First-principles data

amorphous SiO2 with 4.1 OH per nm², reaction [C4H9O3P]H* + Ru(EtCp)(dmpd) → [C4H9O3P]Ru(EtCp)* + Hdmpd (Ru(EtCp)(dmpd) = (2,4-dimethylpentadienyl)(ethylcyclopentadienyl)ruthenium) at a full inhibitor layer of butylphosphonic acid (bound by BuPO3H2 + OH* → PC4H10O3* + H2O; 3.4 per nm²), less one molecule per cell,, 1.45 nm² cell, gas at 10 Pa by transition-state theory on ωB97M-V//r2SCAN+rVV10 (remark: not checked against measurements; from a constrained structure, not a true saddle; one patch of a glass that a learned potential made; the slab has a lower form; with estimated vibrations) → log10 of the net rate per site in s⁻¹, ignoring competing reactions (150 °C) -2.3, log10 of the net rate per site in s⁻¹, ignoring competing reactions (250 °C) -2.2, log10 of the net rate per site in s⁻¹, ignoring competing reactions (350 °C) -2.1
amorphous Si3N4 with 4.3×10¹⁴ cm⁻² NH2 and 4.3×10¹⁴ cm⁻² NH, reaction BuSH → SBu* + H* (by S-H scission, opening one of the surface's Si-N bonds; BuSH = butanethiol), at a gas pressure of 10 Pa, in a 1.16 nm² simulation cell by transition-state theory on ωB97M-V//r2SCAN+rVV10 (remark: r2SCAN+rVV10 missed its lab check on sticking probabilities; its edge-sharing tetrahedra may be unusually reactive; one patch of a glass that a learned potential made; the product can fall back, so it assumes a further step that takes 1 s; the slab has a lower form; with estimated vibrations) → log10 of the net rate per site in s⁻¹, ignoring competing reactions (150 °C) -6.8, log10 of the net rate per site in s⁻¹, ignoring competing reactions (250 °C) -8.3, log10 of the net rate per site in s⁻¹, ignoring competing reactions (350 °C) -9.2, log10 of the net rate per site in s⁻¹, ignoring competing reactions (450 °C) -9.9
amorphous HfO2 with 6.7 OH per nm², reaction C2H5* → C2H4 + H* at a full inhibitor layer of iodoethane (bound by EtI → C2H5* + I*; 1.7 per nm²), 1.19 nm² cell by transition-state theory on rev-vdW-DF2//r2SCAN+rVV10 (remark: r2SCAN+rVV10 missed its lab check on layers' densities and losses; one patch of a glass that a learned potential made) → log10 of the net rate per site in s⁻¹, ignoring competing reactions (150 °C) -8.7, log10 of the net rate per site in s⁻¹, ignoring competing reactions (250 °C) -4.6, log10 of the net rate per site in s⁻¹, ignoring competing reactions (350 °C) -1.7, log10 of the net rate per site in s⁻¹, ignoring competing reactions (450 °C) 0.3
amorphous Al2O3 surface with an OH density of 7.2 nm⁻², reaction O-H* + AlMe2(OiPr) → O-AlMe2* + iPrOH (AlMe2(OiPr) = isopropoxodimethylaluminium) at a full inhibitor layer of bis(dimethylamino)dimethylsilane (bound by SiMe2(NMe2)2 + H* → SiC4H12N* + C2H7N; 1.8 per nm²), at a gas pressure of 10 Pa, in a 1.11 nm² simulation cell by transition-state theory on ωB97M-V//r2SCAN+rVV10 (remark: not checked against measurements; one patch of a glass that a learned potential made; the slab has a lower form; with estimated vibrations) → log10 of the net rate per site in s⁻¹, ignoring competing reactions (150 °C) -3.5, log10 of the net rate per site in s⁻¹, ignoring competing reactions (250 °C) 0.0, log10 of the net rate per site in s⁻¹, ignoring competing reactions (350 °C) 1.0
bare Ru(0001), reaction Ru(dmpd)2 → C14H21Ru* + H* (by C-H scission; Ru(dmpd)2 = bis(2,4-dimethylpentadienyl)ruthenium) at a full inhibitor layer of bis(dimethylamino)dimethylsilane (bound by SiMe2(NMe2)2 → SiC6H17N2* + ½ H2; 1.9 per nm²), 1.57 nm² cell, gas at 10 Pa by transition-state theory on r2SCAN+rVV10 (remark: not checked against measurements; a product has no bond to the surface, and might desorb; assumes that the H is carried off; the inhibitors move aside, over an unknown barrier; with estimated vibrations) → log10 of the net rate per site in s⁻¹, ignoring competing reactions (150 °C) -16.5, log10 of the net rate per site in s⁻¹, ignoring competing reactions (250 °C) -13.9, log10 of the net rate per site in s⁻¹, ignoring competing reactions (350 °C) -12.1
bare W(110), reaction MoO2Cl2 → MoOCl2* + O* at a full inhibitor layer of butylphosphonic acid (bound by BuPO3H2 → PC4H10O3* + ½ H2; 5.4 per nm²), 1.48 nm² cell, gas at 10 Pa by transition-state theory on r2SCAN+rVV10 (remark: not checked against measurements; a higher saddle may lie on the way; from a constrained structure, not a true saddle; other bonds change too; the adsorbed precursor is ionized, so this holds only at about one per cell; the inhibitors move aside, over an unknown barrier; the product can fall back, so it assumes a further step that takes 1 s; the top may be a constrained point on the way into the layer; with estimated vibrations) → log10 of the net rate per site in s⁻¹, ignoring competing reactions (250 °C) -8.4, log10 of the net rate per site in s⁻¹, ignoring competing reactions (400 °C) -6.7, log10 of the net rate per site in s⁻¹, ignoring competing reactions (550 °C) -6.1
bare copper(111), reaction [I]* + Ru(EtCp)2 → EtCp* + [I]Ru(EtCp) (Ru(EtCp)2 = bis(ethylcyclopentadienyl)ruthenium) at a full inhibitor layer of iodoethane (bound by EtI → C2H5* + I*; 2.7 per nm²), at a gas pressure of 10 Pa, in a 1.48 nm² simulation cell by transition-state theory on optB88-vdW//r2SCAN+rVV10 (remark: not checked against measurements; no saddle was found; the products lie above the transition state; with estimated vibrations) → log10 of the net rate per site in s⁻¹, ignoring competing reactions (150 °C) -32.2, log10 of the net rate per site in s⁻¹, ignoring competing reactions (250 °C) -25.5, log10 of the net rate per site in s⁻¹, ignoring competing reactions (350 °C) -20.9
bare TiN(100), reaction RuO4 → RuO3* + O* at a full inhibitor layer of pyridine (bound by pyridine → C5H4N* + ½ H2; 4.5 per nm²), 1.78 nm² cell, gas at 10 Pa by transition-state theory on optB88-vdW//r2SCAN+rVV10 (remark: not checked against measurements; from a constrained structure, not a true saddle; its electronic state is in doubt; other bonds change too; the adsorbed precursor is ionized, so this holds only at about one per cell; with estimated vibrations) → log10 of the net rate per site in s⁻¹, ignoring competing reactions (150 °C) 4.3, log10 of the net rate per site in s⁻¹, ignoring competing reactions (250 °C) 4.3, log10 of the net rate per site in s⁻¹, ignoring competing reactions (350 °C) 4.2